{"compound": "C5H6BiCl4N", "space_group": "Cc", "method": "r2SCAN+rVV10 shifted to the HSE06 gap", "direct-transition absorption onset at α = 1 × 10⁴ cm⁻¹ [eV]": 4.16, "theoretical absorption threshold measured from the band-gap energy [eV]": 0.14, "direct-transition absorption onset at α = 10 × 10⁴ cm⁻¹ [eV]": 4.83, "absorption coefficient at 589 nm from direct transitions [per μm]": 0.00, "theoretical maximum power conversion efficiency of a 0.5 μm thick solar cell from direct absorption [%]": 0.0}
{"compound": "K₆OCl₄", "space_group": "R3̄c, #167", "method": "r2SCAN+rVV10 shifted to the HSE06 gap", "direct-transition absorption onset at α = 1 × 10⁴ cm⁻¹ [eV]": 3.35, "theoretical absorption threshold measured from the band-gap energy [eV]": 0.13, "direct-transition absorption onset at α = 10 × 10⁴ cm⁻¹ [eV]": 6.12, "absorption coefficient at 589 nm from direct transitions [per μm]": 0.00, "theoretical maximum power conversion efficiency of a 0.5 μm thick solar cell from direct absorption [%]": 1.7}
{"compound": "BaYb₂O₄", "space_group": "Pnma, #62", "method": "r2SCAN shifted to the HSE06 gap", "direct-transition absorption onset at α = 1 × 10⁴ cm⁻¹ [eV]": 4.73, "theoretical absorption threshold measured from the band-gap energy [eV]": 0.20, "direct-transition absorption onset at α = 10 × 10⁴ cm⁻¹ [eV]": 4.95, "absorption coefficient at 589 nm from direct transitions [per μm]": 0.00, "theoretical maximum power conversion efficiency of a 0.5 μm thick solar cell from direct absorption [%]": 0.0}
{"compound": "Cs₄NiP₂S₈", "space_group": "P1̄, #2", "method": "r2SCAN+rVV10 shifted to the HSE06 gap", "direct-transition absorption onset at α = 1 × 10⁴ cm⁻¹ [eV]": 3.21, "theoretical absorption threshold measured from the band-gap energy [eV]": 0.09, "direct-transition absorption onset at α = 10 × 10⁴ cm⁻¹ [eV]": 4.67, "absorption coefficient at 589 nm from direct transitions [per μm]": 0.00, "theoretical maximum power conversion efficiency of a 0.5 μm thick solar cell from direct absorption [%]": 1.0}
{"compound": "Ca₃(SeO₃)₂Cl₂", "space_group": "C2, #5", "method": "r2SCAN shifted to the HSE06 gap", "direct-transition absorption onset at α = 1 × 10⁴ cm⁻¹ [eV]": 5.59, "theoretical absorption threshold measured from the band-gap energy [eV]": 0.06, "direct-transition absorption onset at α = 10 × 10⁴ cm⁻¹ [eV]": 6.40, "absorption coefficient at 589 nm from direct transitions [per μm]": 0.00, "theoretical maximum power conversion efficiency of a 0.5 μm thick solar cell from direct absorption [%]": 0.0}
{"compound": "CsLiCdF4", "space_group": "P21/m", "method": "r2SCAN shifted to the HSE06 gap", "direct-transition absorption onset at α = 1 × 10⁴ cm⁻¹ [eV]": 6.81, "theoretical absorption threshold measured from the band-gap energy [eV]": 0.25, "direct-transition absorption onset at α = 10 × 10⁴ cm⁻¹ [eV]": 7.38, "absorption coefficient at 589 nm from direct transitions [per μm]": 0.00, "theoretical maximum power conversion efficiency of a 0.5 μm thick solar cell from direct absorption [%]": 0.0}
{"compound": "SrThV₂O₈", "space_group": "I4̄m2, #119", "method": "r2SCAN shifted to the HSE06 gap", "direct-transition absorption onset at α = 1 × 10⁴ cm⁻¹ [eV]": 4.78, "theoretical absorption threshold measured from the band-gap energy [eV]": 0.21, "direct-transition absorption onset at α = 10 × 10⁴ cm⁻¹ [eV]": 5.16, "absorption coefficient at 589 nm from direct transitions [per μm]": 0.00, "theoretical maximum power conversion efficiency of a 0.5 μm thick solar cell from direct absorption [%]": 0.0}
{"compound": "Rb₂Hf(PO₄)₂", "space_group": "P3̄, #147", "method": "r2SCAN shifted to the HSE06 gap", "direct-transition absorption onset at α = 1 × 10⁴ cm⁻¹ [eV]": 6.98, "theoretical absorption threshold measured from the band-gap energy [eV]": 0.42, "direct-transition absorption onset at α = 10 × 10⁴ cm⁻¹ [eV]": 7.15, "absorption coefficient at 589 nm from direct transitions [per μm]": 0.00, "theoretical maximum power conversion efficiency of a 0.5 μm thick solar cell from direct absorption [%]": 0.0}
{"compound": "HgBr2·H2O", "space_group": "Cmc21", "method": "r2SCAN+rVV10 shifted to the HSE06 gap", "direct-transition absorption onset at α = 1 × 10⁴ cm⁻¹ [eV]": 3.94, "theoretical absorption threshold measured from the band-gap energy [eV]": 0.67, "direct-transition absorption onset at α = 10 × 10⁴ cm⁻¹ [eV]": 4.91, "absorption coefficient at 589 nm from direct transitions [per μm]": 0.00, "theoretical maximum power conversion efficiency of a 0.5 μm thick solar cell from direct absorption [%]": 0.1}
{"compound": "Ba2TcF8", "space_group": "C2/m", "method": "r2SCAN shifted to the HSE06 gap", "direct-transition absorption onset at α = 1 × 10⁴ cm⁻¹ [eV]": 6.29, "theoretical absorption threshold measured from the band-gap energy [eV]": 1.99, "direct-transition absorption onset at α = 10 × 10⁴ cm⁻¹ [eV]": 7.31, "absorption coefficient at 589 nm from direct transitions [per μm]": 0.00, "theoretical maximum power conversion efficiency of a 0.5 μm thick solar cell from direct absorption [%]": 0.0}
{"compound": "Na₂WO₂F₄", "space_group": "Pbcn, #60", "method": "r2SCAN shifted to the HSE06 gap", "direct-transition absorption onset at α = 1 × 10⁴ cm⁻¹ [eV]": 5.95, "theoretical absorption threshold measured from the band-gap energy [eV]": 0.11, "direct-transition absorption onset at α = 10 × 10⁴ cm⁻¹ [eV]": 6.85, "absorption coefficient at 589 nm from direct transitions [per μm]": 0.00, "theoretical maximum power conversion efficiency of a 0.5 μm thick solar cell from direct absorption [%]": 0.0}
{"compound": "Ba₃Pb₂Cl₁₀", "space_group": "R3̄m, #166", "method": "r2SCAN shifted to the HSE06 gap+SOC", "direct-transition absorption onset at α = 1 × 10⁴ cm⁻¹ [eV]": 4.34, "theoretical absorption threshold measured from the band-gap energy [eV]": 0.37, "direct-transition absorption onset at α = 10 × 10⁴ cm⁻¹ [eV]": 4.51, "absorption coefficient at 589 nm from direct transitions [per μm]": 0.00, "theoretical maximum power conversion efficiency of a 0.5 μm thick solar cell from direct absorption [%]": 0.0}
{"compound": "Rb₂C₂O₄", "space_group": "Pbam, #55", "method": "r2SCAN shifted to the HSE06 gap", "direct-transition absorption onset at α = 1 × 10⁴ cm⁻¹ [eV]": 6.32, "theoretical absorption threshold measured from the band-gap energy [eV]": 1.63, "direct-transition absorption onset at α = 10 × 10⁴ cm⁻¹ [eV]": 6.52, "absorption coefficient at 589 nm from direct transitions [per μm]": 0.00, "theoretical maximum power conversion efficiency of a 0.5 μm thick solar cell from direct absorption [%]": 0.0}
{"compound": "C12H8S4", "space_group": "P-1", "method": "r2SCAN+rVV10 shifted to the HSE06 gap", "direct-transition absorption onset at α = 1 × 10⁴ cm⁻¹ [eV]": 3.27, "theoretical absorption threshold measured from the band-gap energy [eV]": 0.09, "direct-transition absorption onset at α = 10 × 10⁴ cm⁻¹ [eV]": 4.22, "absorption coefficient at 589 nm from direct transitions [per μm]": 0.00, "theoretical maximum power conversion efficiency of a 0.5 μm thick solar cell from direct absorption [%]": 2.3}
{"compound": "Sr₂Mn₃(HPO₄)₂(PO₄)₂", "space_group": "P2₁/c, #14", "method": "r2SCAN+U shifted to the HSE06 gap", "direct-transition absorption onset at α = 1 × 10⁴ cm⁻¹ [eV]": 6.29, "theoretical absorption threshold measured from the band-gap energy [eV]": 1.05, "direct-transition absorption onset at α = 10 × 10⁴ cm⁻¹ [eV]": 7.77, "absorption coefficient at 589 nm from direct transitions [per μm]": 0.00, "theoretical maximum power conversion efficiency of a 0.5 μm thick solar cell from direct absorption [%]": 0.0}
{"compound": "monoclinic KLuW₂O₈", "method": "r2SCAN shifted to the HSE06 gap", "direct-transition absorption onset at α = 1 × 10⁴ cm⁻¹ [eV]": 5.20, "theoretical absorption threshold measured from the band-gap energy [eV]": 0.13, "direct-transition absorption onset at α = 10 × 10⁴ cm⁻¹ [eV]": 5.36, "absorption coefficient at 589 nm from direct transitions [per μm]": 0.00, "theoretical maximum power conversion efficiency of a 0.5 μm thick solar cell from direct absorption [%]": 0.0}
{"compound": "Ga₄Sb₂O₉", "space_group": "Pbam, #55", "method": "r2SCAN shifted to the HSE06 gap", "direct-transition absorption onset at α = 1 × 10⁴ cm⁻¹ [eV]": 4.60, "theoretical absorption threshold measured from the band-gap energy [eV]": 0.55, "direct-transition absorption onset at α = 10 × 10⁴ cm⁻¹ [eV]": 4.98, "absorption coefficient at 589 nm from direct transitions [per μm]": 0.00, "theoretical maximum power conversion efficiency of a 0.5 μm thick solar cell from direct absorption [%]": 0.0}
{"compound": "Co₂(PO₄)(OH)", "space_group": "Pnnm, #58", "method": "r2SCAN+U shifted to the HSE06 gap", "direct-transition absorption onset at α = 1 × 10⁴ cm⁻¹ [eV]": 4.78, "theoretical absorption threshold measured from the band-gap energy [eV]": 0.44, "direct-transition absorption onset at α = 10 × 10⁴ cm⁻¹ [eV]": 5.86, "absorption coefficient at 589 nm from direct transitions [per μm]": 0.00, "theoretical maximum power conversion efficiency of a 0.5 μm thick solar cell from direct absorption [%]": 0.0}
{"compound": "LiBi₂Cl₇", "space_group": "P1̄, #2", "method": "r2SCAN+rVV10 shifted to the HSE06 gap", "direct-transition absorption onset at α = 1 × 10⁴ cm⁻¹ [eV]": 4.47, "theoretical absorption threshold measured from the band-gap energy [eV]": 0.34, "direct-transition absorption onset at α = 10 × 10⁴ cm⁻¹ [eV]": 4.60, "absorption coefficient at 589 nm from direct transitions [per μm]": 0.00, "theoretical maximum power conversion efficiency of a 0.5 μm thick solar cell from direct absorption [%]": 0.0}
{"compound": "C₈H₅F₂N₃S", "space_group": "P2₁/c, #14", "method": "r2SCAN+rVV10 shifted to the HSE06 gap", "direct-transition absorption onset at α = 1 × 10⁴ cm⁻¹ [eV]": 3.63, "theoretical absorption threshold measured from the band-gap energy [eV]": 0.04, "direct-transition absorption onset at α = 10 × 10⁴ cm⁻¹ [eV]": 3.70, "absorption coefficient at 589 nm from direct transitions [per μm]": 0.00, "theoretical maximum power conversion efficiency of a 0.5 μm thick solar cell from direct absorption [%]": 0.8}
{"compound": "CdS₆I₂", "space_group": "C2/m, #12", "method": "r2SCAN+rVV10 shifted to the HSE06 gap", "direct-transition absorption onset at α = 1 × 10⁴ cm⁻¹ [eV]": 3.23, "theoretical absorption threshold measured from the band-gap energy [eV]": 0.47, "direct-transition absorption onset at α = 10 × 10⁴ cm⁻¹ [eV]": 3.56, "absorption coefficient at 589 nm from direct transitions [per μm]": 0.00, "theoretical maximum power conversion efficiency of a 0.5 μm thick solar cell from direct absorption [%]": 2.9}
{"compound": "CsS2IO8", "space_group": "C2/m", "method": "r2SCAN shifted to the HSE06 gap", "direct-transition absorption onset at α = 1 × 10⁴ cm⁻¹ [eV]": 4.43, "theoretical absorption threshold measured from the band-gap energy [eV]": 0.35, "direct-transition absorption onset at α = 10 × 10⁴ cm⁻¹ [eV]": 4.58, "absorption coefficient at 589 nm from direct transitions [per μm]": 0.00, "theoretical maximum power conversion efficiency of a 0.5 μm thick solar cell from direct absorption [%]": 0.0}
{"compound": "Rb2CN2", "space_group": "C2/m", "method": "r2SCAN shifted to the HSE06 gap", "direct-transition absorption onset at α = 1 × 10⁴ cm⁻¹ [eV]": 4.76, "theoretical absorption threshold measured from the band-gap energy [eV]": 0.59, "direct-transition absorption onset at α = 10 × 10⁴ cm⁻¹ [eV]": 5.35, "absorption coefficient at 589 nm from direct transitions [per μm]": 0.00, "theoretical maximum power conversion efficiency of a 0.5 μm thick solar cell from direct absorption [%]": 0.0}
{"compound": "AgIn(SO₄)₂", "space_group": "C2/m, #12", "method": "r2SCAN shifted to the HSE06 gap", "direct-transition absorption onset at α = 1 × 10⁴ cm⁻¹ [eV]": 5.07, "theoretical absorption threshold measured from the band-gap energy [eV]": 0.76, "direct-transition absorption onset at α = 10 × 10⁴ cm⁻¹ [eV]": 7.38, "absorption coefficient at 589 nm from direct transitions [per μm]": 0.00, "theoretical maximum power conversion efficiency of a 0.5 μm thick solar cell from direct absorption [%]": 0.0}
{"compound": "LaBiO₂S", "space_group": "P2₁/m, #11", "method": "r2SCAN shifted to the HSE06 gap+SOC", "direct-transition absorption onset at α = 1 × 10⁴ cm⁻¹ [eV]": 3.32, "theoretical absorption threshold measured from the band-gap energy [eV]": 0.29, "direct-transition absorption onset at α = 10 × 10⁴ cm⁻¹ [eV]": 3.45, "absorption coefficient at 589 nm from direct transitions [per μm]": 0.00, "theoretical maximum power conversion efficiency of a 0.5 μm thick solar cell from direct absorption [%]": 1.9}
{"compound": "NaSr₂InCl₆", "space_group": "R3, #146", "method": "r2SCAN+rVV10 shifted to the HSE06 gap", "direct-transition absorption onset at α = 1 × 10⁴ cm⁻¹ [eV]": 4.41, "theoretical absorption threshold measured from the band-gap energy [eV]": 0.01, "direct-transition absorption onset at α = 10 × 10⁴ cm⁻¹ [eV]": 4.71, "absorption coefficient at 589 nm from direct transitions [per μm]": 0.00, "theoretical maximum power conversion efficiency of a 0.5 μm thick solar cell from direct absorption [%]": 0.0}
{"compound": "RbNdSeS", "space_group": "R3m", "method": "r2SCAN+rVV10 shifted to the HSE06 gap", "remark": "4f levels left out", "direct-transition absorption onset at α = 1 × 10⁴ cm⁻¹ [eV]": 3.37, "theoretical absorption threshold measured from the band-gap energy [eV]": 0.56, "direct-transition absorption onset at α = 10 × 10⁴ cm⁻¹ [eV]": 3.49, "absorption coefficient at 589 nm from direct transitions [per μm]": 0.00, "theoretical maximum power conversion efficiency of a 0.5 μm thick solar cell from direct absorption [%]": 1.5}
{"compound": "ScNpO₄", "space_group": "Cmmm, #65", "method": "r2SCAN shifted to the HSE06 gap", "direct-transition absorption onset at α = 1 × 10⁴ cm⁻¹ [eV]": 3.27, "theoretical absorption threshold measured from the band-gap energy [eV]": 0.08, "direct-transition absorption onset at α = 10 × 10⁴ cm⁻¹ [eV]": 3.32, "absorption coefficient at 589 nm from direct transitions [per μm]": 0.00, "theoretical maximum power conversion efficiency of a 0.5 μm thick solar cell from direct absorption [%]": 2.4}
{"compound": "TlMnF₆", "space_group": "P1̄, #2", "method": "r2SCAN+U shifted to the HSE06 gap", "direct-transition absorption onset at α = 1 × 10⁴ cm⁻¹ [eV]": 4.28, "theoretical absorption threshold measured from the band-gap energy [eV]": 1.03, "direct-transition absorption onset at α = 10 × 10⁴ cm⁻¹ [eV]": 4.44, "absorption coefficient at 589 nm from direct transitions [per μm]": 0.00, "theoretical maximum power conversion efficiency of a 0.5 μm thick solar cell from direct absorption [%]": 0.3}
{"compound": "BiPtF₇", "space_group": "P2₁/c, #14", "method": "r2SCAN shifted to the HSE06 gap", "direct-transition absorption onset at α = 1 × 10⁴ cm⁻¹ [eV]": 4.31, "theoretical absorption threshold measured from the band-gap energy [eV]": 0.16, "direct-transition absorption onset at α = 10 × 10⁴ cm⁻¹ [eV]": 4.47, "absorption coefficient at 589 nm from direct transitions [per μm]": 0.00, "theoretical maximum power conversion efficiency of a 0.5 μm thick solar cell from direct absorption [%]": 0.0}
{"compound": "CsNdS₂", "space_group": "R3̄m, #166", "method": "r2SCAN+rVV10 shifted to the HSE06 gap", "remark": "4f levels left out", "direct-transition absorption onset at α = 1 × 10⁴ cm⁻¹ [eV]": 3.43, "theoretical absorption threshold measured from the band-gap energy [eV]": 0.43, "direct-transition absorption onset at α = 10 × 10⁴ cm⁻¹ [eV]": 3.59, "absorption coefficient at 589 nm from direct transitions [per μm]": 0.00, "theoretical maximum power conversion efficiency of a 0.5 μm thick solar cell from direct absorption [%]": 1.3}
{"compound": "C₁₆H₈F₄N₂S₂", "space_group": "P2₁/c, #14", "method": "r2SCAN+rVV10 shifted to the HSE06 gap", "direct-transition absorption onset at α = 1 × 10⁴ cm⁻¹ [eV]": 3.93, "theoretical absorption threshold measured from the band-gap energy [eV]": 0.12, "direct-transition absorption onset at α = 10 × 10⁴ cm⁻¹ [eV]": 3.94, "absorption coefficient at 589 nm from direct transitions [per μm]": 0.00, "theoretical maximum power conversion efficiency of a 0.5 μm thick solar cell from direct absorption [%]": 0.1}